| compound | symmetry | system | method | result | experiment |
|---|---|---|---|---|---|
| copper tin chloride (Cu2SnCl6) | R3, No. 146 | (0001) biaxial strain, ε = -3% | r²SCAN+D3(BJ) | strain energy 9.584 meV per atom; mean biaxial stress (tension positive) -2.419 GPa | - |
| RbCoSe2 | I-4m2 | - | HISS | volume per atom 25.4 A^3/atom | - |
| Mg-Ta-Co compound MgTaCo2 | P4/mmm, No. 123 | (001) biaxial strain, ε = +0.8% | GGA-PBEsol | softest optical mode frequency at q = 0 (negative if unstable) 142.8 cm^-1 | - |
| RbKNaP | P63mc | - | rSCAN | volume per atom 32.2 A^3/atom | - |
| La2Se3 (lanthanum(III) selenide) | P-3m1, No. 164 | - | r²SCAN | static dielectric constant 19.3 | - |
| zinc-blende ZnS | F-43m | -0.5% biaxial strain in the (111) plane | PBEsol+D3 | calculated minimum direct band gap 2.211 eV | unstrained ZnS (β, zincblende, F-43m): band gap 3.84 eV |
| AsBiK4Na2 | P-6m2, No. 187 | - | r²SCAN | electron effective mass m* 0.11 m_0 | - |
| Ba2CuAl | R3m | - | GGA-PBEsol | room-temperature resistivity 68.6 μΩ cm | - |